Computed values

Q: What does HSE06//r2SCAN+rVV10 give for the F-modified GaN(0001) surface (3 F per 4 top Ga) after exchanging 3.8 N per nm² for 3 F each (surface unit cell of 1.05 nm²) (remark: a rebuilt layer, which a real surface needn't reach; the polar slab has an unscreened field)?
A: The valence band edge of the top half of the slab, referenced to the vacuum level is -8.99 eV and the E_LUMO − E_vac for the upper half of the slab is -4.84 eV.

Q: What does r2SCAN meta-GGA give for an In atom (bonded to 5 O; 3.44 Å from the defect) at an O vacancy (charge +2; the missing O was bonded to 1 In and 2 Ga; nearest metals Ga at 2.4 Å, In at 2.5 Å, Ga at 2.5 Å, Zn at 2.9 Å and Zn at 3.3 Å) in In-Ga-Zn oxide (amorphous, 1:3:2 metal atomic ratio) (remark: not checked against measurements; a learned potential made the glass; without the cell's charged background, about 0.2 eV higher per unit of positive charge; with the core hole its sign may differ)?
A: The initial-state chemical shift of the In 1s binding energy from its mean in the defect-free film is -0.03 eV and the ΔEB(In 1s, initial state) with respect to the same site in the defect-free cell is -0.04 eV.

Q: What does PBEsol (partly with r2SCAN force constants) + T-matrix give for a tungsten interstitial defect (W_{i}) in cubic BN (charge state q = 0) (remark: not checked against measurements; from a small supercell, whose images affect the defect strongly)?
A: The lowest resonant phonon-scattering frequency, sharp or broad, from the scattering phase shifts is 4.8 THz.

Task: estimate the ωB97M-V/SMD//B3LYP-D4 result for the aqueous species HfF3–OHf(OH)3 (before the bond indicated by the dash is attacked).
Answer: Wiberg bond order (WBO) of the hafnium–oxygen bond to the leaving group 1.01, IAO charge on the central Hf atom 2.06 e, charge of the departing O atom in the intrinsic atomic orbital basis -0.85 e, HOMO eigenvalue -11.268 eV and lowest virtual orbital energy εL (possibly a diffuse state) 0.466 eV

Q: What does RPBE//rev-vdW-DF2 give for the reaction SiH3Cl* → SiH3* + Cl* on Ni-terminated δ-Ni2Si(100) (axes b < a < c) precovered with 13.4 Si per nm² (1.05 nm² cell) (remark: the reactant is unbound in this method, so this means little)?
A: The intrinsic activation energy of the surface step, from the adsorbed reactant is 0.71 eV.

Q: What does DFT (PBEsol) give for the solute element Ag at the (111)-oriented free surface of Ir [Fm-3m] (unreconstructed stepped (332) surface, 12.5 Å wide terraces, close-packed B steps with triangular microfacets, one first-layer Ir at the step bottom replaced by Ag every 8.1 Å along the step)?
A: The Δz above the unrelaxed step-edge atoms is -2.06 Å, the lateral position relative to the bulk-terminated step edge (lower-terrace side positive) is 0.92 Å and the shortest silver-iridium distance is 2.69 Å.

Q: What does r2SCAN ΔSCF on r2SCAN+rVV10 geometries give for an Al atom (in AlCl2; bonded to 2 Cl, and to 2 O of the surface) of reacted AlCl3 (split into AlCl2 (on Ga and O) and Cl (on Ga)) on bare (010) β-Ga2O3 (at a coverage of 0.73/nm²) (remark: its lab check passed, but had no case like this; the surface is metastable, as it has a lower form; its calibration, in a metal, may not carry over; other products may be lower)?
A: The Al 2p3/2 binding energy (referenced to the vacuum level of the adsorbate-free surface, calibrated to one measured line) is 80.84 eV.

Q: What does B2GP-PLYP-D3(BJ)//ωB97X-D3(BJ) give for the gas-phase dissociative ionization e⁻ + CoFCl(tmeda) → CoFCl⁺ + tmeda + 2 e⁻ (tmeda: tetramethylethylenediamine) (remark: not checked against measurements)?
A: The 0 K thermochemical threshold energy is 13.29 eV.

Q: What does PBEsol ΔSCF on r2SCAN+rVV10 geometries give for an N atom (bonded to 2 C and Si, and to Si of the surface) of intact adsorbed SiH(NMe2)3 on dried amorphous SiO2, with strained, exposed Si and 1.4 free OH per nm² (coverage 0.69 per nm²) (remark: not checked against measurements; one small patch, and a learned potential made the glass; the surface is metastable, as it has a lower form; at best metastable, as a reacted form is lower)?
A: The shift in nitrogen 1s binding energy from that of nitrogen bonded to 2 C and Si in tris(dimethylamino)silane vapour is 2.36 eV.

Q: What does DFT (PBEsol) give for wurtzite Zn0.67Mg0.33O with silicon substituted on 4.17% of cation sites and a compensating cation-vacancy concentration of 4.17% of cation sites (cell and ions relaxed to zero stress, one Zn28Mg16Si2O48 SQS cell, single ferroelectric domain) (remark: not checked against measurements)?
A: The piezoelectric coefficient e33 is 1.41 C/m², the piezoelectric coefficient e31 is -0.53 C/m², the piezoelectric coefficient e15 is -0.42 C/m² and the effective e31 of a clamped film is -1.29 C/m².

Q: What does r2SCAN+rVV10//rev-vdW-DF2 give for the reaction Rh(CH2CHCH2)(CO)2* → Rh(CH2CHCH2)(CO)* + CO* on Si-terminated MnP-type RhSi(011) (axes b < a < c) precovered with 7.6 CH3 per nm² (1.58 nm² surface supercell) (remark: the same calculation in rev-vdW-DF2 missed its lab check on clean surfaces' barriers; the barrier may be far too high, as the path may not begin at the reactant's lowest pose; the layer rearranges into a higher form than its reference, and a lower one may exist; the search may have missed a lower arrangement of the layer; the clean surface's value is doubtful)?
A: The difference in gas-referenced transition-state energy between the covered and clean surfaces (covered − clean) is 2.42 eV.

Q: What does CCSD(T)//ωB97X-D3(BJ) give for dissociative electron attachment to gas-phase WFCl5 yielding WFCl4⁻ + Cl (remark: not checked against measurements; a large triples correction)?
A: The 0 K thermochemical threshold energy is -1.11 eV.

Task: estimate the r2SCAN ΔSCF on r2SCAN+rVV10 geometries result for a C atom (bonded to H and 2 C; one of 3 alike) of intact adsorbed pyridine on amorphous HfO2 with 6.7 OH per nm² (coverage 0.84 per nm²) (remark: not checked against measurements; one small patch, and a learned potential made the glass).
Answer: C 1s XPS binding-energy shift relative to C bonded to H and 2 C in pyridine vapour, averaged over 3 such atoms -0.84 eV, initial-state part of the C 1s shift (relative to C bonded to H and 2 C in gaseous pyridine, a mean over 3 such atoms) 0.41 eV and final-state (screening) part of the C 1s shift (relative to C bonded to H and 2 C in gaseous pyridine, a mean over 3 such atoms) -1.25 eV

Q: What does r2SCAN meta-GGA give for Mo at the coincidence interface of Cu(111) with N-terminated wurtzite AlN(000-1) (substituting on the most open Cu site, one solute atom per 0.72 nm², matched at 13:9 surface cells, rotated by 13.9°, AlN strained by -2.2% and -2.2%) (remark: not checked against measurements; an idealized interface, with no sites tried inside the AlN; the cell's two interfaces act on each other across the thin layer)?
A: The solute binding energy relative to a substitutional site in bulk Cu, negative if bound is -0.38 eV.

Task: estimate the HSE06 hybrid DFT result for Al on Ge's site next to N on O's site in rutile GeO2 [P42/mnm] (charge +1, spin 1/2, about C1 symmetry, nucleus: Al with 5 O at 1.76 to 1.97 Å and 1 N at 1.89 Å, part of the defect, 1.89 Å from the atom with the most spin) (remark: this charge is never the stable one; the isotropic part lacks core polarization).
Answer: ²⁷Al principal hyperfine constant Aii (smallest in magnitude) -10.3 MHz, intermediate-magnitude principal value of the ²⁷Al hyperfine tensor -15.9 MHz and largest-magnitude principal value of the ²⁷Al hyperfine tensor -16.2 MHz

Task: estimate the r2SCAN meta-GGA result for InP [P63mc] (B4 structure, tensile axis ∥ [0001], uniaxial stress state) (remark: this method missed its lab check).
Answer: ideal strength in tension (first peak of the true stress vs. strain curve) 12.6 GPa and normalised ideal strength σid/E 0.105

Task: estimate the r2SCAN meta-GGA result for V at an W site in a-W2C (mean value over the sites sampled) (remark: not checked against measurements; a learned potential made the glass; sites were chosen for an easy hop of the host's atom).
Answer: binding energy with an adjacent tungsten vacancy, positive when binding is favorable -0.09 eV, Em (hop into adjacent W vacancy) 0.61 eV and activation energy of the vacancy hop relative to that of W itself (difference in barriers minus vacancy binding) -0.14 eV

Task: estimate the r2SCAN+rVV10 result for Pt(MeCp)Me3 adsorbed on bare Mo(110) (coverage 0.89 per nm², intact) (remark: this method missed its lab check; partly dissociated, with a bond stretched by over 18%).
Answer: adsorption energy E_ads (negative = exothermic) -5.05 eV

Q: What does r2SCAN-D4/SMD//B3LYP-D4 give for HBr-mediated Al–N bond scission in the AlN model cluster AlCl2(H2O)-NH2 in water (3 additional explicit water molecules, 1 M preassociated etchant, incoming ligand binds to the metal first) (remark: this method missed its lab check; the change with temperature is unreliable; the metal has fewer neighbors than in many solids, so may react far more easily than its film; the metal may hold too few waters; ωB97M-V's barriers on metals are below measured ones)?
A: The log10 of the pseudo-first-order Eyring rate constant per bond in s⁻¹ at 80 °C and 1 mol/L preassociated etchant is -1.5.

Task: estimate the r2SCAN ΔSCF on r2SCAN+rVV10 geometries result for a C atom (bonded to 3 H and C; C-C 1.53 Å; one of 3 alike) of intact adsorbed W(NtBu)2(NMe2)2 on bare (0001) β-Si3N4 (at a coverage of 0.67/nm²) (remark: its lab check passed, but had no case like this; the surface is metastable, as it has a lower form; partly dissociated, with a bond stretched by over 18%).
Answer: C 1s binding energy (referenced to the vacuum level of the adsorbate-free surface, calibrated to one measured line) 290.06 eV

Q: What does RPBE//rev-vdW-DF2 give for the Ru(acac)2(CO)2* → Ru(acac)(CO)2* + acac* step on Ru(10-15) with 10.6 B per 100 Å² preadsorbed (1.69 nm² cell, acac: acetylacetonate) (remark: the barrier may be too high, as the path starts above the reactants' lowest state; the surface itself rearranges; the search may have missed a lower arrangement of the layer; the clean surface was searched harder than the layer; DFT didn't follow the whole path; it binds differently on the clean surface; the clean surface's value is doubtful)?
A: The difference in gas-referenced transition-state energy between the covered and clean surfaces (covered − clean) is 0.65 eV.

Task: estimate the DFT (PBEsol) result for tetragonal (P42/nmc) ZrO2 with Sc on 12.5% of the cation sites and compensating vacancies on 3.12% of the O sites (clamped to the polar phase's (111) plane at -2% biaxial strain, in its own lowest orientation, one quasi-random Zr28Sc4O62 cell) (remark: not checked against measurements).
Answer: shortest cell edge in the pseudocubic setting 5.059 Å, intermediate axis length of the pseudocubic unit cell 5.072 Å and longest cell edge in the pseudocubic setting 5.134 Å

Task: estimate the r2SCAN meta-GGA result for a Ga atom (bonded to 5 O; to 4 O without the defect; 3.66 Å from the defect) at an O vacancy (charge 0; the missing O was bonded to 1 Ga and 2 Zn; nearest metals Zn at 1.3 Å, Ga at 1.6 Å, Zn at 1.7 Å, Zn at 3.4 Å and Ga at 3.5 Å) in amorphous Ga-Zn-O with Ga:Zn = 1:2 (remark: such values missed their lab check; a learned potential made the glass).
Answer: ⁷¹Ga quadrupole coupling C_Q (eQV_zz/h) 15.4 MHz and EFG tensor asymmetry 0.75

Task: estimate the r2SCAN-D4//ωB97X-D3(BJ) result for the prereaction complex for the ligand exchange Nb(CH3O)5(g) + AlCl3(g) → Nb(CH3O)4Cl(g) + Al(CH3O)Cl2(g) (singlet state) (remark: not checked against measurements).
Answer: 298 K enthalpy referenced to the isolated reactants -173.5 kJ mol⁻¹

Task: estimate the r2SCAN with a full core hole result for an O atom (neighbours In at 2.12 Å (which has 5 O), In at 2.16 Å (6 O), In at 2.18 Å (5 O), In at 2.24 Å (5 O)) in amorphous In-Zn-O with In:Zn = 2:1 (no defects, quench #2, broadening = 1 eV, energy calibrated to expt. ZnO peak) (remark: not checked against measurements; a learned potential made the glass).
Answer: O K-edge absorption cross section at the 1st of 3 peaks 1.25 Mb, O K-edge absorption cross section at the 2nd of 3 peaks 0.70 Mb and photoabsorption cross-section σ at the 3rd of 3 O K-edge peaks 0.46 Mb

Task: estimate the r2SCAN+rVV10 result for an isolated Ti adatom on Cu(100) under 1.5% biaxial tensile strain (remark: this method missed its lab check on metal adatoms).
Answer: adsorption energy relative to the free atom (negative = bound) -3.485 eV

Task: estimate the r2SCAN meta-GGA result for interstitial Zn at the core of the pure-edge Lomer dislocation with Ga core atoms in GaP [F-43m] (Burgers vector 1/2⟨110⟩, line along ⟨110⟩, glide plane (001), core structure: 5/7 ring, one defect per 15.4 Å of line) (remark: not checked against measurements; the crystal between the cell's cores is strongly sheared).
Answer: charge transition level ε(+2/0) at the dislocation core, relative to the bulk VBM 0.76 eV and bulk defect level (+2/0) above Ev 0.95 eV

Q: What does r2SCAN+rVV10//rev-vdW-DF2 give for the reaction W(C6H6)* → W(cyclo[CCHCHCHCHCH])* + H* on W(110) (remark: the same calculation in rev-vdW-DF2 missed its lab check; an adsorbate's ring lies on the surface, and has nearly left its metal)?
A: The intrinsic activation energy of the surface step, from the adsorbed reactant is 0.93 eV.

Task: estimate the ωB97M-V//ωB97X-D3(BJ) result for gaseous Ru(NH2)(hfac)(CO)2 (name: amidodicarbonyl(hexafluoroacetylacetonato)ruthenium) (remark: not checked against measurements; spin-contaminated).
Answer: VDE of the anion 3.31 eV

Task: estimate the rev-vdW-DF2 result for the reaction Rh(acac)(cod)* → Rh(cyclo[CH2CH2CHCHCH2CHCHCH])(acac)* + H* on Rh(111) precovered with 5.7 CO per nm² (1.57 nm² cell, acac: acetylacetonate, cod: 1,5-cyclooctadiene).
Answer: TS C···H distance (bond cleavage) 1.57 Å, ν‡ (magnitude of the imaginary frequency, fixed slab) 908 1/cm, net adsorbate charge at the transition state from Bader analysis 0.08 e and ZPE(TS) − ZPE(reactant state) -0.18 eV

Q: What does transition-state theory on HSE06-D3(BJ)//r2SCAN+rVV10 with a ωB97M-V cluster correction give for the reaction Si-H* + Si2Cl6 → Si-Si(SiCl3)Cl2* + HCl (ligand exchange on a hydrogen-ended surface; SiCl3 = trichlorosilyl) on Si(110):H (one H per top-layer Si) (1.25 nm² surface cell) (remark: not checked against measurements)?
A: The base-10 logarithm of the forward reaction rate (s⁻¹ per vacant site) for the gaseous reactant at 1 Torr and 100 °C is -30.7, the base-10 logarithm of the forward reaction rate (s⁻¹ per vacant site) for the gaseous reactant at 1 Torr and 200 °C is -24.1, the base-10 logarithm of the forward reaction rate (s⁻¹ per vacant site) for the gaseous reactant at 1 Torr and 300 °C is -19.8, the base-10 logarithm of the forward reaction rate (s⁻¹ per vacant site) for the gaseous reactant at 1 Torr and 400 °C is -16.7, the log10 of the rate constant (s⁻¹) for reaction from the adsorbed state at 100 °C is -24.5 and the log10 of the rate constant (s⁻¹) for reaction from the adsorbed state at 200 °C is -16.6.

Task: estimate the G0W0@ωB97X-D3(BJ)//ωB97X-D3(BJ) result for gaseous SiEtCl2 (name: dichloro(ethyl)silicon) (remark: not checked against measurements).
Answer: IE of occupied level 7, numbered from the top with degenerate levels merged 13.2 eV, IE of occupied level 8, numbered from the top with degenerate levels merged 13.8 eV, IE of occupied level 9, numbered from the top with degenerate levels merged 14.1 eV, IE of occupied level 10, numbered from the top with degenerate levels merged 15.1 eV, IE of occupied level 11, numbered from the top with degenerate levels merged 16.0 eV and IE of occupied level 12, numbered from the top with degenerate levels merged 16.8 eV